clean a-InGaZnO₄ slab, surface Zn atom (bonded to 3 O, and to Cl of the adsorbate; 1.7 Å below the adsorbate-free surface's top heavy atom) beside intact adsorbed InCl3, coverage 0.86 per nm²
functional: HSE06 ΔSCF on r²SCAN+rVV10 geometries
remark: its lab check passed, but had no case like this; one small patch, and a learned potential made the glass
Zn 2p3/2 relative binding energy (substrate line set to zero): 0.49 eV